## the gas-phase reaction Pt(MeCp)(CH3)3 → Pt(CH3)2 + cyclo[C(CH3)CHCH(CH3)CHCH]
ωB97M(2)//PBE0-D3(BJ) results
remark: not checked against measurements
enthalpy of reaction at 298 K: 174.8 kJ mol⁻¹

## gas-phase reaction SiMe(NMe2)3 + H2O → Si(NMe2)3(OH) + CH4
ωB97M(2)//PBE0-D3(BJ) results
enthalpy of reaction at 298 K: -115.9 kJ mol⁻¹

## homogeneous gas reaction PtCl₂(CO)₂ + SiCl₃ → PtCl(CO)₂ + SiCl₄ (abstraction route)
r2SCAN-D4//ωB97X-D3(BJ) results
remark: the same calculation in ωB97M-V missed its lab check on transition metals' reaction enthalpies; strong spin-orbit coupling is left out
ΔH$_{rxn}$ at 298 K: -119.6 kJ mol⁻¹

## gas-phase reaction Ta(NtBu)(NMe2)3 + H2 → Ta(NtBu)H(NMe2)2 + HNMe2
r2SCAN-D4//PBE0-D3(BJ) results
remark: not checked against measurements
enthalpy of reaction at 298 K: 88.2 kJ mol⁻¹

## the gas-phase protolysis Nb((CH3)3CN)(N(CH3)2)3 + HCl → Nb((CH3)3CN)(N(CH3)2)2Cl + HN(CH3)2
ωB97M-V//ωB97X-D3(BJ) results
remark: this method missed its lab check on transition metals' reaction enthalpies
ΔH$_{rxn}$ at 298 K: -98.2 kJ mol⁻¹
ΔG$_{rxn}$ (100 °C, 1 bar): -110.9 kJ mol⁻¹
ΔG$_{rxn}$ (200 °C, 1 bar): -114.3 kJ mol⁻¹
ΔG$_{rxn}$ (300 °C, 1 bar): -117.5 kJ mol⁻¹
ΔG$_{rxn}$ (400 °C, 1 bar): -120.6 kJ mol⁻¹

## abstraction SiH$_2$Cl$_2$(g) + CH$_3$(g) → SiHCl$_2$(g) + CH$_4$(g)
CCSD(T)//ωB97X-D3(BJ) results
ΔH$_{rxn}$ at 298 K: -50.0 kJ mol⁻¹

## gas-phase reaction MoOF4 + Si(NH2)(OSiH3)3 → Mo(OSi(OSiH3)3)(NH2)F4, second reactant: a molecular model of an amino group on oxide; surface modeled: silicon oxynitride
ωB97M-V//ωB97X-D3(BJ) results
remark: not checked against measurements
ΔH$_{rxn}$ at 298 K: -13.1 kJ mol⁻¹
ΔG$_{rxn}$ (100 °C, 1 bar): 62.8 kJ mol⁻¹
ΔG$_{rxn}$ (200 °C, 1 bar): 83.4 kJ mol⁻¹
ΔG$_{rxn}$ (300 °C, 1 bar): 103.8 kJ mol⁻¹
ΔG$_{rxn}$ (400 °C, 1 bar): 124.1 kJ mol⁻¹

## the gas-phase protolysis Nb((CH3)3CN)(N(CH3)2)3 + HCOOH → Nb((CH3)3CN)(N(CH3)2)2(HCOO) + HN(CH3)2
PW6B95-D3(BJ)//ωB97X-D3(BJ) results
remark: the same calculation in ωB97M-V missed its lab check on transition metals' reaction enthalpies
ΔH$_{rxn}$ at 298 K: -86.5 kJ mol⁻¹

## gas-phase reaction CH3CH(CH3)OH → CH3CHOH + CH3
PBE0-D3(BJ) results
remark: not checked against measurements
enthalpy of reaction at 298 K: 347.3 kJ mol⁻¹
entropy of reaction at 298 K and 1 bar: 173 J/(mol K)

## gas-phase reaction Te(NEtMe)2 → TeH(NEtMe) + MeN=CHMe
ωB97M-V//PBE0-D3(BJ) results
remark: not checked against measurements
enthalpy of reaction at 298 K: 48.0 kJ mol⁻¹
Gibbs free energy of reaction at 298 K and 1 bar: -9 kJ mol⁻¹
Gibbs free energy of reaction at 500 K and 1 bar: -50 kJ mol⁻¹
Gibbs free energy of reaction at 700 K and 1 bar: -91 kJ mol⁻¹

## gas-phase reaction HfCl4 + SiF(OSiH3)3 → HfCl3F + SiCl(OSiH3)3, second reactant: a molecular model of a fluoride; surface modeled: silica
PBE0-D3(BJ)//ωB97X-D3(BJ) results
remark: not checked against measurements
ΔH$_{rxn}$ at 298 K: 28.2 kJ mol⁻¹

## gas-phase ligand exchange Al(CH3CH(CH3)O)(CH3)2 + AlH3 → AlH(CH3CH(CH3)O)(CH3) + AlH2(CH3)
r2SCAN-D4//ωB97X-D3(BJ) results
remark: not checked against measurements
ΔH$_{rxn}$ at 298 K: -0.4 kJ mol⁻¹

## gas-phase reaction ZnH(NEtMe) → ZnH2 + MeN=CHMe
PBE0-D3(BJ) results
remark: not checked against measurements
enthalpy of reaction at 298 K: 99.5 kJ mol⁻¹
entropy of reaction at 298 K and 1 bar: 139 J/(mol K)

## the gas-phase reaction AlH2(nPr) → AlH + C3H8
PBE0-D3(BJ) results
remark: not checked against measurements
enthalpy of reaction at 298 K: 109.6 kJ mol⁻¹
entropy of reaction at 298 K and 1 bar: 119 J/(mol K)

## the gas-phase reaction HfI4 + cyclo[NHSiH2NHSiH2] → Hf(NHSiH2NHSiH2I)I3, second reactant: a molecular model of a silazane ring of two Si; surface modeled: silicon nitride
ωB97M-V//ωB97X-D3(BJ) results
remark: not checked against measurements; the new group bends back onto the metal, which a surface may not allow; a structure keeps a stray imaginary mode
ΔH$_{rxn}$ at 298 K: -107.5 kJ mol⁻¹
ΔG$_{rxn}$ (100 °C, 1 bar): -47.4 kJ mol⁻¹
ΔG$_{rxn}$ (200 °C, 1 bar): -30.3 kJ mol⁻¹
ΔG$_{rxn}$ (300 °C, 1 bar): -13.3 kJ mol⁻¹
ΔG$_{rxn}$ (400 °C, 1 bar): 3.6 kJ mol⁻¹

## gas-phase protolysis Pt(acac)2 + N2H4 → Pt(NH2NH)(acac) + Hacac, Hacac: acetylacetone (enol), acac: acetylacetonate
ωB97M-V//ωB97X-D3(BJ) results
remark: this method missed its lab check on transition metals' reaction enthalpies
ΔH$_{rxn}$ at 298 K: 67.9 kJ mol⁻¹
ΔG$_{rxn}$ (100 °C, 1 bar): 52.8 kJ mol⁻¹
ΔG$_{rxn}$ (200 °C, 1 bar): 48.2 kJ mol⁻¹
ΔG$_{rxn}$ (300 °C, 1 bar): 43.5 kJ mol⁻¹
ΔG$_{rxn}$ (400 °C, 1 bar): 38.8 kJ mol⁻¹

## gas-phase conversion of Al(C$_2$H$_5$)$_3$ to Al(C$_2$H$_5$)$_2$(SiH$_3$) via silylation by Si$_2$H$_6$ with release of SiH$_3$CH$_2$CH$_3$
r2SCAN-D4//ωB97X-D3(BJ) results
remark: not checked against measurements
ΔH$_{rxn}$ at 298 K: -6.8 kJ mol⁻¹

## gas-phase reaction Ru(tmm)(CO)3 → Ru(CO)3 + tmm, tmm: trimethylenemethane
ωB97M-V//PBE0-D3(BJ) results
remark: not checked against measurements; a species has a lower, rearranged form
enthalpy of reaction at 298 K: 442.4 kJ mol⁻¹

## the gas-phase protolysis IrF6 + N2H4 → Ir(NH2NH)F5 + HF
r2SCAN-D4//ωB97X-D3(BJ) results
remark: the same calculation in ωB97M-V missed its lab check on transition metals' reaction enthalpies; spin-contaminated; strong spin-orbit coupling is left out
ΔH$_{rxn}$ at 298 K: -186.8 kJ mol⁻¹

## gas-phase reaction HfCl4 + Si(OH)(OSiH3)3 → Hf(OSi(OSiH3)3)Cl3 + HCl, second reactant: a molecular model of a lone silanol; surface modeled: silica
PW6B95-D3(BJ)//ωB97X-D3(BJ) results
remark: not checked against measurements
ΔH$_{rxn}$ at 298 K: -19.2 kJ mol⁻¹

## gas-phase reaction Al(CH3)2Cl → Al(CH3)2 + Cl
r2SCAN-D4//PBE0-D3(BJ) results
remark: not checked against measurements
enthalpy of reaction at 298 K: 505.4 kJ mol⁻¹

## gas-phase reaction Ir(thd)(cod) + NH3 → Ir(NH2)(cod) + Hthd, cod: 1,5-cyclooctadiene, thd: 2,2,6,6-tetramethyl-3,5-heptanedionato
PBE0-D3(BJ) results
remark: not checked against measurements; a species has a lower, rearranged form
enthalpy of reaction at 298 K: 170.9 kJ mol⁻¹
entropy of reaction at 298 K and 1 bar: 65 J/(mol K)

## gas-phase reaction RhCl(PF3)2 + NH3 → Rh(NH2)(PF3)2 + HCl
ωB97M-V//PBE0-D3(BJ) results
remark: not checked against measurements
enthalpy of reaction at 298 K: 89.9 kJ mol⁻¹
Gibbs free energy of reaction at 298 K and 1 bar: 94 kJ mol⁻¹
Gibbs free energy of reaction at 500 K and 1 bar: 96 kJ mol⁻¹
Gibbs free energy of reaction at 700 K and 1 bar: 98 kJ mol⁻¹

## gas-phase reaction InH2Et → InH + C2H6
CCSD(T)//PBE0-D3(BJ) results
remark: not checked against measurements
enthalpy of reaction at 298 K: -39.3 kJ mol⁻¹